Computed values

crystal  case  method  remark  optical dielectric constant ε_opt (E ∥ a)  electronic dielectric constant ε∞ along b  cc component of the high-frequency dielectric tensor ε∞
rutile-phase TiO2  (001) thin film, 0% in-plane biaxial strain, P42/mnm structure, parent rutile axes a ≤ b  DFT (LDA)  the same calculation in PBEsol on the r2SCAN+rVV10 structure missed its lab check  7.44  7.44  8.87
SrTiO3 in the perovskite structure with 1 La and 1 Al substituting for Sr and Ti, respectively, per 4 f.u.  lowest arrangement found, (111) film at +2% biaxial strain, space group P1, pseudocubic axes a ≤ b ≤ c  PBEsol on r²SCAN+rVV10 geometries  this method missed its lab check; for one orientation of the dopants  5.66  5.72  5.74